Compound; Symmetry; Case; Method; Remark; Result
single Sn adatom at a square-microfacet (A-type) step on the Cu(111) surface; -; -; transition-state theory on r2SCAN+rVV10; this method missed its lab check on barriers; "hopping rate per path for step descent at 25 °C 1700 s⁻¹; hopping rate per path for step descent at 100 °C 100000 s⁻¹; hopping rate per path for step descent at 250 °C 1.1e+07 s⁻¹; hopping rate per path for step descent at 400 °C 1.4e+08 s⁻¹"
YAG (Al₅Y₃O₁₂); -; Sc-on-Y substitution; r2SCAN with HSE06 band edges + a polaron self-interaction correction; "less sure for a partly filled d or f shell; the host's gap may be too narrow"; "trap level Et − Ev (+/0) 0.93 eV; trap depth Ec − Et (+/0) 5.33 eV"
aqueous cleavage of the Hf-O bond of Hf(OH)3-OTi(OH)3 (a cluster model of doped or mixed HfO2) by F⁻; -; with 3 extra explicit water molecules and 1 M etchant, route where the new group first attaches to the metal; B3LYP-D4/C-PCM; "this method missed its lab check; the metal has fewer neighbors than in many solids, so may react far more easily than its film; the metal may hold too few waters; ωB97M-V's barriers on metals are below measured ones; forms with a further bridge, which can be much lower, were left out"; free energy difference at 25 °C between the two points that fix the ωB97M-V barrier (upper minus lower) 69.3 kJ/mol
a-In–Ga–Zn–O with cation ratio In:Ga:Zn = 5:1:3; -; "O atom (bonded to 1 In and 3 Zn; 3.32 Å from the defect) at an O vacancy holding one H (charge +1; as H on metal; the missing O was bonded to 2 In and 2 Zn; nearest metals Zn at 1.8 Å, In at 2.2 Å, In at 2.2 Å, Zn at 2.9 Å and Zn at 3.5 Å)"; HSE06 on r2SCAN geometries; "such values missed their lab check; a learned potential made the glass"; ¹⁷O quadrupole coupling constant (C_Q) 0.71 MHz
an NbOI2-type monolayer of ZrOI2; -; in a form with no polar shift, on the polar form's lattice; r²SCAN; "not checked against measurements; it has no polar well"; energy relative to the polar phase 0.0 meV per 8-atom cell
the gas-phase addition Nb((CH3)3CN)(N(CH3)2)3 + N2H4 → Nb((CH3)3CNH)(N(CH3)2)3(NH2NH); -; -; ωB97X-D3(BJ); -; "H–N distance in the product (broken bond) 2.31 Å; Mayer bond order of the broken H-N bond in the product 0.00; newly formed Nb–N bond distance in the product 2.09 Å; Mayer bond order between the newly bonded Nb and N atoms in the product 1.32; newly formed H–N bond distance in the product 1.01 Å; Mayer bond order between the newly bonded H and N atoms in the product 0.93"
interstitial H near the Si₄O₅N₂/Si(001) interface; -; 0.0 Å deep in the amorphous Si₄O₅N₂ measured from interface #1, number of Si bonds 1 for charge +1 e and 1 for charge -1 e; r²SCAN; "one site in one model; includes a wider rearrangement of the stack; its rebonding leaves an atom further out short of a bond; not converged with the cell's size; the same calculation in HSE06 missed its lab check"; effective correlation energy U_eff at charge state 0 0.29 eV
thermal ALD of TiN on N/Ti-terminated TiN(100) from Ti(CH3)2Cp2, then NH3, then H2; -; doses: 10 Pa for 2 s then 100 Pa for 10 s then 100 Pa for 10 s, with 5 s purges; a mean-field microkinetic model on rev-vdW-DF2 (worse than guessing on published processes); "this model missed its lab check; the model lacks some of a nitride's states, so a lack of growth may be false; the model has no sink for the precursor's carbon, so any that stays limits growth; self-limited growth, with solid C favoured"; "net N deposition per ALD cycle at 300 °C 0.34 atoms/nm²; net Ti deposition per ALD cycle at 300 °C 0.34 atoms/nm²"
hydroxylated α-Al₂O₃ (0001) facet with bridge-bonded OH at a surface concentration of 15.3/nm²; -; "O atom (in CH3AlClO3; bonded to 2 O; accepting an H bond from O) of the adsorbed product of the step O-AlMeCl* + O3 → O-AlCl(OOOMe)* (earlier: AlMe2Cl monomer binds at O-H and loses Me as CH4), adsorbate coverage of 0.73 per nm²"; HSE06 ΔSCF on r2SCAN+rVV10 geometries; "not checked against measurements; the product may have lower forms; less sure, as electrons probably drifted into a level that the hole pulls down"; ΔBE(O 1s) relative to the O atom bonded to 2 O atoms in O₃(g) -8.71 eV
bare Ta(110) slab; -; Br atom (bonded to 4 Ta of the surface) of reacted HBr (split into Br (on Ta) and H (on Ta)), adsorbate coverage of 0.81 per nm²; PBEsol ΔSCF on r2SCAN+rVV10 geometries; "not checked against measurements; other products may be lower"; Br 3d5/2 BE shift (after adding the work function of the surface without adsorbates, reference: Br attached to H in HBr vapor) -2.35 eV
ZrAl₃; I4/mmm; C interstitial adjacent to the Al vacancy, vacant Al 4c site, D0₂₃ structure; r²SCAN; not checked against measurements; "ΔEf relative to the most stable C site (Al-rich limit set by E_f = 0 for a native defect) 1.77 eV; ΔEf relative to the most stable C site (Zr-rich limit set by E_f = 0 for a native defect) 0.73 eV; formation energy relative to the most stable C site, at the midpoint of the chemical potential range 1.20 eV"
cubic SiC (3C, F-43m) with 6.25% of the carbon atoms replaced by selenium (3.0×10²¹ cm⁻³); -; periodic neutral impurities, r2SCAN lattice of the undoped host, spin-orbit coupling neglected; LAK on r2SCAN geometries; not checked against measurements; EF − EC (undoped host with the same number of electrons in jellium) 1.415 eV
H-terminated Si(100)-(2×1) (one H per dimer atom); -; "Mn atom (in C7H9Mn; bonded to 5 C, and to Si of the surface) of the adsorbed product of the step Si-H* + Mn(EtCp)2 → Si-Mn(EtCp)* + EtCpH, adsorbate coverage of 0.85 per nm²"; r2SCAN ΔSCF on r2SCAN+rVV10 geometries; "not checked against measurements; the free molecule's spin state is unsure; the product may have lower forms; about the mean of a spin-split line; less sure for a transition metal in a compound"; initial-state part of the Mn 2p3/2 shift (relative to Mn bonded to 8 C in gaseous Mn(MeCp)(CO)3) 0.17 eV
Ta-substituted 2H-MoTe₂ (P63/mmc, 2% of Mo replaced, N_Ta = 2.6×10²⁰ cm⁻³); -; ordered uncharged dopants in a bulk layered crystal, r2SCAN+rVV10-optimized lattice of the undoped material, spin-orbit effects ignored; LAK on r2SCAN+rVV10 geometries; not checked against measurements; "Fermi level position below the VBM in a rigid-band model of the undoped host with the same number of holes 0.081 eV; DOS at the Fermi level in the rigid-band approximation (undoped host, same hole density) 5.9e+21 per eV per cm³"
a shorted capacitor of polar (Pca21) Hf0.5Zr0.5O2 (001) on Ti-ended TiN(111) and under Al(111); -; 8 cation planes thick, ordered alloy, rock-salt TiN and fcc Al strained to fit the film, abrupt single-domain model, polarization counted from cubic fluorite, at the top electrode; spin-polarized r2SCAN+rVV10 on geometries relaxed without spin; "the same calculation in r2SCAN+rVV10 missed its lab check; the top electrode is strained by up to 6.9%; an electrode reconstructed; includes any change in the interface's bonding"; ΔΦB for electrons (P away from electrode − P toward electrode) -0.45 eV
inward diffusion of O at the N-terminated ε-TaN(10-11) surface; -; 1.2 O atoms/nm², from its most stable site on the surface to that up to 2.15 Å deep; RPBE on rescaled rev-vdW-DF2 geometries; not checked against measurements; overall activation energy (no ZPE) 2.77 eV
4H-SiC; -; Si-on-C antisite defect adjacent to the C vacancy, hk configuration on C sites, total magnetic moment 0 μ_B for q = 0 and 1 μ_B for q = -1; DD-r2SCAN; such barriers missed their lab check, and real ones can be far lower; "Eb (Marcus), electron capture, q = 0 0.01 eV; hole capture barrier from Marcus theory (initial charge state -1) 2.41 eV"
GaAs; -; Se-on-As substitution adjacent to a H interstitial, total magnetic moment 0 μB for q = +2 and 1 μB for q = +1, metastable configuration at q = +1; DD-r2SCAN; "one charge is never the lowest (negative U); the pair isn't bound at some charges; from an extrapolated curve; such barriers missed their lab check, and real ones can be far lower"; classical thermal barrier for electron capture from the 1D configuration-coordinate model, starting charge state +2 0.03 eV
Ru; P6₃/mmc; randomly distributed Ag_Ru substitutional defects, 6.2 defects per 100 lattice sites; GGA-PBEsol; -; DOS at EF 0.83 states/(eV atom)
HfSiO₄ in non-crystalline form; -; reaction Si-O + HBr → Si-Br + H-O of one molecule with one Si-O bond, for one representative 1.62 Å Si–O bond, attacked Si coordinated by 4 O, leaving O by 2 Si, Si–O–Si angle 138°; transition-state theory on r2SCAN+rVV10; "not checked against measurements; a learned potential made the glass; rough, as the saddle's unstable mode wasn't resolved; no tunnelling or back reaction"; "log10 of the pre-exponential factor in s⁻¹ at 25 °C, including the zero-point contribution 11.8; log10 of the pre-exponential factor in s⁻¹ at 400 °C, including the zero-point contribution 11.9; log10 of the pre-exponential factor in s⁻¹ at 900 °C, including the zero-point contribution 11.9"
adsorbed SiH₃Cl on the silicon-terminated (110) surface of Mo₃Si already bearing 3.7 N(CH₃)₂ per square nanometer; -; slab cell with a surface area of 1.35 nm²; rev-vdW-DF2; "an adsorbed state may be short-lived; the search may have missed a lower arrangement of the layer"; "shortest interfacial Si–Mo bond, adsorbate Si to surface Mo 2.61 Å; nearest-neighbor distance from adsorbate Si to surface Si 2.63 Å; shortest interfacial H–Mo bond, adsorbate H to surface Mo 1.83 Å; longest Si-H bond length in the adsorbate 1.68 Å; length of the Si–Cl bond in the adsorbed state 2.15 Å"
a-In–Ga–Zn–O with cation ratio In:Ga:Zn = 3:2:1; -; "In atom (bonded to 6 O; 3.66 Å from the defect) at an O vacancy holding one H (charge +1; as H on metal; the missing O was bonded to 2 In, 1 Ga and 1 Zn; nearest metals Ga at 1.8 Å, Zn at 2.1 Å, In at 2.2 Å, In at 2.5 Å and In at 3.4 Å)"; HSE06 on r2SCAN geometries; "such values missed their lab check, which had only other elements; a learned potential made the glass"; ¹¹⁵In quadrupole coupling C_Q (eQV_zz/h) 272 MHz
V_S–2H complex near the a-HfO₂/monolayer WS₂ interface; -; 1.5 Å from interface 1 in monolayer WS₂; r2SCAN+rVV10; "one site in one model; its depth differs with its charge; not checked against measurements"; Eb relative to 2 free H atoms (positive if bound), at fixed charge q = 0 5.43 eV
S in place of Si at the coincident-lattice interface between the Si-terminated (111) face of NiSi₂ and the O-terminated (0001) face of α-quartz SiO₂; -; one solute atom per 0.88 nm², with SiO₂ strained 2.4% and 2.4% to fit a 7:4 surface-cell match at 19.1° rotation; r²SCAN; "this method missed its lab check; an idealized interface, with no sites tried inside the SiO2; the partner has distorted; the conductor would break within itself first; the bare oxygen-rich face may have a lower form"; "Rice-Wang ΔW_sep per solute, solute retained on the cleaved NiSi₂ surface (< 0 embrittling) -1.35 eV; W_sep(segregated) − W_sep(clean) per unit area, solute on the NiSi₂ fracture surface -0.25 J/m²"